Simulation summary

Compound & Space group & Method & Remark & Result & experimental value \\
\hline
Y2GaP & Cmcm & r²SCAN & metallic, and in good metals electrons carry most of the heat & electronic contribution to the thermal conductivity at 300 K (Wiedemann–Franz law) 19 W/mK; bulk/shear modulus ratio 1.56; longitudinal sound velocity 5.46 km/s; shear wave velocity 3.21 km/s; average sound velocity 3.56 km/s; ΘD 370 K; minimum lattice thermal conductivity 0.80 W/mK & - \\
orthorhombic platinum silicide & Cmcm, no. 63 & r²SCAN & metallic, and in good metals electrons carry most of the heat & electronic contribution to the thermal conductivity at 300 K (Wiedemann–Franz law) 28 W/mK; bulk/shear modulus ratio 3.57; longitudinal sound velocity 4.05 km/s; shear wave velocity 1.83 km/s; average sound velocity 2.06 km/s; ΘD 243 K; minimum lattice thermal conductivity 0.67 W/mK & - \\
fcc thorium & - & r²SCAN & metallic, and in good metals electrons carry most of the heat & electronic contribution to the thermal conductivity at 300 K (Wiedemann–Franz law) 58 W/mK; bulk/shear modulus ratio 1.34; longitudinal sound velocity 3.04 km/s; shear wave velocity 1.86 km/s; average sound velocity 2.05 km/s; ΘD 192 K; minimum lattice thermal conductivity 0.37 W/mK & longitudinal speed of sound = 2.95 km/s, transverse speed of sound = 1.574 km/s (cubic, 0 K), Debye temperature = 165 K (low-temperature limit (0 K)) \\
tetragonal H2PdZr2 & I4/mmm, no. 139 & r²SCAN & metallic, and in good metals electrons carry most of the heat & electronic thermal conductivity at 300 K from the Wiedemann–Franz law (PBEsol) 22 W/mK; bulk/shear modulus ratio 4.79; longitudinal sound velocity 4.88 km/s; shear wave velocity 1.97 km/s; average sound velocity 2.23 km/s; ΘD 284 K; minimum lattice thermal conductivity 0.89 W/mK & - \\
tetragonal AgAu2Mg2Sc2Zn & P-4m2, no. 115 & r²SCAN & metallic, and in good metals electrons carry most of the heat & electronic contribution to the thermal conductivity at 300 K (Wiedemann–Franz law) 37 W/mK; bulk/shear modulus ratio 2.50; longitudinal sound velocity 4.19 km/s; shear wave velocity 2.14 km/s; average sound velocity 2.40 km/s; ΘD 271 K; minimum lattice thermal conductivity 0.68 W/mK & - \\
rhombohedral C3NNb6 & R3, no. 146 & r²SCAN & metallic, and in good metals electrons carry most of the heat & electronic contribution to the thermal conductivity at 300 K (Wiedemann–Franz law) 8.2 W/mK; bulk/shear modulus ratio 2.25; longitudinal sound velocity 7.43 km/s; shear wave velocity 3.93 km/s; average sound velocity 4.39 km/s; ΘD 558 K; minimum lattice thermal conductivity 1.5 W/mK & - \\
Zr3Al3C & Fd-3m & r²SCAN & metallic, and in good metals electrons carry most of the heat & electronic thermal conductivity at 300 K from the Wiedemann–Franz law (PBEsol) 5.1 W/mK; bulk/shear modulus ratio 1.60; longitudinal sound velocity 6.94 km/s; shear wave velocity 4.06 km/s; average sound velocity 4.50 km/s; ΘD 521 K; minimum lattice thermal conductivity 1.3 W/mK & - \\
hexagonal Ba2CuZn & P63/mmc, no. 194 & r²SCAN+rVV10 & metallic, and in good metals electrons carry most of the heat & Wiedemann–Franz estimate of the electron thermal conductivity in r2SCAN at 300 K 15 W/mK; bulk/shear modulus ratio 3.14; longitudinal sound velocity 2.10 km/s; shear wave velocity 0.99 km/s; average sound velocity 1.12 km/s; ΘD 101 K; minimum lattice thermal conductivity 0.21 W/mK & - \\
orthorhombic Si6TiV2 & C222, no. 21 & r²SCAN & metallic, and in good metals electrons carry most of the heat & electronic contribution to the thermal conductivity at 300 K (Wiedemann–Franz law) 38 W/mK; bulk/shear modulus ratio 1.15; longitudinal sound velocity 9.12 km/s; shear wave velocity 5.78 km/s; average sound velocity 6.36 km/s; ΘD 806 K; minimum lattice thermal conductivity 2.1 W/mK & - \\
trigonal CaMgPd2Si2 & P-3m1, no. 164 & r²SCAN & metallic, and in good metals electrons carry most of the heat & electronic contribution to the thermal conductivity at 300 K (Wiedemann–Franz law) 42 W/mK; bulk/shear modulus ratio 2.12; longitudinal sound velocity 5.28 km/s; shear wave velocity 2.84 km/s; average sound velocity 3.17 km/s; ΘD 359 K; minimum lattice thermal conductivity 0.88 W/mK & - \\
hexagonal AlCuTm & P-62m, no. 189 & r²SCAN & metallic, and in good metals electrons carry most of the heat & electronic contribution to the thermal conductivity at 300 K (Wiedemann–Franz law) 27 W/mK; bulk/shear modulus ratio 2.00; longitudinal sound velocity 4.47 km/s; shear wave velocity 2.45 km/s; average sound velocity 2.73 km/s; ΘD 309 K; minimum lattice thermal conductivity 0.75 W/mK & - \\
tetragonal Ga2HfMg & P4/mmm, no. 123 & r²SCAN & metallic, and in good metals electrons carry most of the heat & electronic contribution to the thermal conductivity at 300 K (Wiedemann–Franz law) 70 W/mK; bulk/shear modulus ratio 1.50; longitudinal sound velocity 4.70 km/s; shear wave velocity 2.80 km/s; average sound velocity 3.10 km/s; ΘD 355 K; minimum lattice thermal conductivity 0.85 W/mK & - \\
hexagonal Zn3Zr & P63/mmc, no. 194 & r²SCAN & metallic, and in good metals electrons carry most of the heat & electronic contribution to the thermal conductivity at 300 K (Wiedemann–Franz law) 22 W/mK; bulk/shear modulus ratio 2.62; longitudinal sound velocity 4.77 km/s; shear wave velocity 2.40 km/s; average sound velocity 2.69 km/s; ΘD 317 K; minimum lattice thermal conductivity 0.84 W/mK & - \\
hexagonal CuDyIn & P-62m, no. 189 & r²SCAN & metallic, and in good metals electrons carry most of the heat & electronic contribution to the thermal conductivity at 300 K (Wiedemann–Franz law) 27 W/mK; bulk/shear modulus ratio 1.92; longitudinal sound velocity 3.98 km/s; shear wave velocity 2.21 km/s; average sound velocity 2.46 km/s; ΘD 267 K; minimum lattice thermal conductivity 0.62 W/mK & - \\
tetragonal AsCaGeNi2 & I4mm, no. 107 & r²SCAN & metallic, and in good metals electrons carry most of the heat & electronic contribution to the thermal conductivity at 300 K (Wiedemann–Franz law) 25 W/mK; bulk/shear modulus ratio 2.12; longitudinal sound velocity 5.07 km/s; shear wave velocity 2.73 km/s; average sound velocity 3.05 km/s; ΘD 358 K; minimum lattice thermal conductivity 0.91 W/mK & - \\
rhombohedral Mo3WZr2 & R-3m, no. 166 & r²SCAN & metallic, and in good metals electrons carry most of the heat & electronic contribution to the thermal conductivity at 300 K (Wiedemann–Franz law) 58 W/mK; bulk/shear modulus ratio 2.95; longitudinal sound velocity 5.46 km/s; shear wave velocity 2.64 km/s; average sound velocity 2.97 km/s; ΘD 335 K; minimum lattice thermal conductivity 0.86 W/mK & - \\
monoclinic Ta2Te3 & C2/m, no. 12 & r²SCAN+rVV10 & metallic, and in good metals electrons carry most of the heat & Wiedemann–Franz estimate of the electron thermal conductivity in r2SCAN at 300 K 3.4 W/mK; bulk/shear modulus ratio 1.65; longitudinal sound velocity 2.88 km/s; shear wave velocity 1.67 km/s; average sound velocity 1.85 km/s; ΘD 185 K; minimum lattice thermal conductivity 0.39 W/mK & - \\
cubic In3Mg & Pm-3m, no. 221 & r²SCAN & metallic, and in good metals electrons carry most of the heat & electronic contribution to the thermal conductivity at 300 K (Wiedemann–Franz law) 88 W/mK; bulk/shear modulus ratio 4.00; longitudinal sound velocity 3.11 km/s; shear wave velocity 1.34 km/s; average sound velocity 1.52 km/s; ΘD 156 K; minimum lattice thermal conductivity 0.38 W/mK & - \\
LaY5In6 & Immm & r²SCAN & metallic, and in good metals electrons carry most of the heat & electronic contribution to the thermal conductivity at 300 K (Wiedemann–Franz law) 19 W/mK; bulk/shear modulus ratio 2.74; longitudinal sound velocity 3.69 km/s; shear wave velocity 1.83 km/s; average sound velocity 2.05 km/s; ΘD 203 K; minimum lattice thermal conductivity 0.45 W/mK & - \\
IrSi2 & Fm-3m & r²SCAN & metallic, and in good metals electrons carry most of the heat & electronic contribution to the thermal conductivity at 300 K (Wiedemann–Franz law) 44 W/mK; bulk/shear modulus ratio 7.07; longitudinal sound velocity 5.15 km/s; shear wave velocity 1.78 km/s; average sound velocity 2.02 km/s; ΘD 242 K; minimum lattice thermal conductivity 0.79 W/mK & - \\
rhombohedral BaInPdSn & R3m, no. 160 & r²SCAN & metallic, and in good metals electrons carry most of the heat & electronic contribution to the thermal conductivity at 300 K (Wiedemann–Franz law) 20 W/mK; bulk/shear modulus ratio 2.35; longitudinal sound velocity 3.41 km/s; shear wave velocity 1.77 km/s; average sound velocity 1.99 km/s; ΘD 191 K; minimum lattice thermal conductivity 0.41 W/mK & - \\
1H-AlCaSi & - & r²SCAN & metallic, and in good metals electrons carry most of the heat & electronic contribution to the thermal conductivity at 300 K (Wiedemann–Franz law) 16 W/mK; bulk/shear modulus ratio 1.40; longitudinal sound velocity 7.09 km/s; shear wave velocity 4.29 km/s; average sound velocity 4.74 km/s; ΘD 501 K; minimum lattice thermal conductivity 1.1 W/mK & - \\
cubic CaIn7 & Fm-3m, no. 225 & r²SCAN & metallic, and in good metals electrons carry most of the heat & electronic contribution to the thermal conductivity at 300 K (Wiedemann–Franz law) 33 W/mK; bulk/shear modulus ratio 3.26; longitudinal sound velocity 2.97 km/s; shear wave velocity 1.39 km/s; average sound velocity 1.56 km/s; ΘD 157 K; minimum lattice thermal conductivity 0.36 W/mK & - \\
tetragonal CuGe2RuSr & I-4m2, no. 119 & r²SCAN & metallic, and in good metals electrons carry most of the heat & electronic contribution to the thermal conductivity at 300 K (Wiedemann–Franz law) 19 W/mK; bulk/shear modulus ratio 1.96; longitudinal sound velocity 4.15 km/s; shear wave velocity 2.29 km/s; average sound velocity 2.55 km/s; ΘD 284 K; minimum lattice thermal conductivity 0.68 W/mK & - \\
hexagonal La2NiP2Pt & P-6m2, no. 187 & r²SCAN & metallic, and in good metals electrons carry most of the heat & electronic contribution to the thermal conductivity at 300 K (Wiedemann–Franz law) 18 W/mK; bulk/shear modulus ratio 2.41; longitudinal sound velocity 4.76 km/s; shear wave velocity 2.46 km/s; average sound velocity 2.76 km/s; ΘD 301 K; minimum lattice thermal conductivity 0.72 W/mK & - \\
Ba2Mg17 & R-3m & r²SCAN & metallic, and in good metals electrons carry most of the heat & electronic contribution to the thermal conductivity at 300 K (Wiedemann–Franz law) 22 W/mK; bulk/shear modulus ratio 1.42; longitudinal sound velocity 5.27 km/s; shear wave velocity 3.17 km/s; average sound velocity 3.51 km/s; ΘD 350 K; minimum lattice thermal conductivity 0.72 W/mK & - \\
tetragonal GeNbSb & P4/nmm, no. 129 & r²SCAN & metallic, and in good metals electrons carry most of the heat & electronic contribution to the thermal conductivity at 300 K (Wiedemann–Franz law) 20 W/mK; bulk/shear modulus ratio 1.43; longitudinal sound velocity 5.53 km/s; shear wave velocity 3.33 km/s; average sound velocity 3.68 km/s; ΘD 410 K; minimum lattice thermal conductivity 0.95 W/mK & - \\
Ti3N & R-3c & r²SCAN & metallic, and in good metals electrons carry most of the heat & electronic contribution to the thermal conductivity at 300 K (Wiedemann–Franz law) 9.0 W/mK; bulk/shear modulus ratio 1.90; longitudinal sound velocity 7.73 km/s; shear wave velocity 4.30 km/s; average sound velocity 4.79 km/s; ΘD 595 K; minimum lattice thermal conductivity 1.6 W/mK & - \\
tetragonal AlInPd2 & P4/mmm, no. 123 & r²SCAN & metallic, and in good metals electrons carry most of the heat & electronic contribution to the thermal conductivity at 300 K (Wiedemann–Franz law) 85 W/mK; bulk/shear modulus ratio 3.09; longitudinal sound velocity 4.74 km/s; shear wave velocity 2.25 km/s; average sound velocity 2.53 km/s; ΘD 300 K; minimum lattice thermal conductivity 0.82 W/mK & - \\
rock-salt indium(III) phosphide & Fm-3m, no. 225 & r²SCAN & metallic, and in good metals electrons carry most of the heat & electronic contribution to the thermal conductivity at 300 K (Wiedemann–Franz law) 15 W/mK; bulk/shear modulus ratio 2.02; longitudinal sound velocity 4.92 km/s; shear wave velocity 2.69 km/s; average sound velocity 3.00 km/s; ΘD 325 K; minimum lattice thermal conductivity 0.76 W/mK & InP (F-43m): transverse speed of sound = 3.1 km/s, Debye temperature = 425 K (quoted as acoustic-phonon Debye temperature, approximate); InP (zincblende, F-43m): longitudinal speed of sound = 5.13 km/s (300 K) \\
orthorhombic BaGa2GeIn & Imm2, no. 44 & r²SCAN & metallic, and in good metals electrons carry most of the heat & electronic contribution to the thermal conductivity at 300 K (Wiedemann–Franz law) 27 W/mK; bulk/shear modulus ratio 2.12; longitudinal sound velocity 3.60 km/s; shear wave velocity 1.93 km/s; average sound velocity 2.16 km/s; ΘD 221 K; minimum lattice thermal conductivity 0.49 W/mK & - \\
tetragonal PdPtRhTa & I-4m2, no. 119 & r²SCAN & metallic, and in good metals electrons carry most of the heat & electronic contribution to the thermal conductivity at 300 K (Wiedemann–Franz law) 47 W/mK; bulk/shear modulus ratio 2.40; longitudinal sound velocity 5.06 km/s; shear wave velocity 2.62 km/s; average sound velocity 2.93 km/s; ΘD 353 K; minimum lattice thermal conductivity 0.94 W/mK & - \\